Calculated properties

formula & system & functional & remark & result \\
\hline
BuPO3H2 adsorbed on bare β-Mo2N(001) & coverage 0.69 per nm², reacted: split into C4H10PO2 (on Mo) and OH (on Mo), 1 P-O bond opened & rev-vdW-DF2 & the same calculation in r2SCAN+rVV10 missed its lab check; the surface is metastable, as it has a lower form; other products may be lower & reactive adsorption energy from the gas (negative if exothermic) -2.91 eV \\
gas-phase reaction GaMe2(Me-amd) → GaMe2 + Me-amd & Me-amd: N,N'-dimethylacetamidinato & PBE0-D3(BJ) & not checked against measurements & bond dissociation enthalpy at 298 K 391.0 kJ/mol; reaction entropy at 298 K and 1 bar 185 J/(mol K) \\